Formula; Case; Theory; Remark; Energy barrier to diffusion E_diff [eV]
one sulfur atom introduced into the amorphous Ti42Si8N50 structure; in one cell, at the highest saddle of the easiest endless path, with nearby atoms Ti 2.15, Ti 2.33, Ti 2.52 Å away, without zero-point energy; RPBE on rescaled r2SCAN geometries; "not checked against measurements; a site's energy may be too low, if the glass itself settled; a most stable site has a host atom moved to another place, and a lower one may have been missed; for H in metallic glasses such barriers are mostly above the measured ones; a learned potential made the glass"; 3.00
one sulfur atom introduced into the amorphous Ta2N structure; in one cell, at the highest saddle of the easiest endless path, with nearby atoms Ta 2.25, Ta 2.34, Ta 2.38, Ta 2.44, Ta 2.53, Ta 2.78 Å away, without zero-point energy; r²SCAN; "not checked against measurements; a most stable site has a host atom moved to another place, and a lower one may have been missed; an unconverged hop may be higher; for H in metallic glasses such barriers are mostly above the measured ones; a learned potential made the glass"; 3.49
one oxygen atom introduced into the amorphous TiB2 structure; in one cell, at the highest saddle of the easiest endless path, with nearby atoms B 1.45, Ti 1.95, Ti 2.06, Ti 2.43 Å away, without zero-point energy; r²SCAN; "not checked against measurements; the glass itself settled at a site, which makes this unsure; the glass itself settled at a saddle, which makes this unsure; a most stable site has a host atom moved to another place, and a lower one may have been missed; an unconverged hop may be higher; a lower path may have been missed; for H in metallic glasses such barriers are mostly above the measured ones; a learned potential made the glass"; 4.79
an extra C atom in amorphous Ti42C17N41; in one cell, at the highest saddle of the easiest endless path, with nearby atoms N 2.03, Ti 2.05, Ti 2.08, Ti 2.10, Ti 2.21, N 2.27, Ti 2.30 Å away, without zero-point energy; r²SCAN; "not checked against measurements; the glass itself settled at a site, which makes this unsure; a most stable site has a host atom moved to another place, and a lower one may have been missed; an unconverged hop may be higher; exchange with the host's own atoms wasn't searched, and may be easier; for H in metallic glasses such barriers are mostly above the measured ones; a learned potential made the glass"; 3.20
one nitrogen atom introduced into the amorphous Ta50Si20N30 structure; in one cell, at the highest saddle of the easiest endless path, with nearby atoms Si 1.70, Si 1.78, Ta 2.11, Ta 2.19 Å away, without zero-point energy; PBEsol on rescaled r2SCAN geometries; "not checked against measurements; the glass itself settled at a site, which makes this unsure; exchange with the host's own atoms wasn't searched, and may be easier; for H in metallic glasses such barriers are mostly above the measured ones; a learned potential made the glass"; 2.55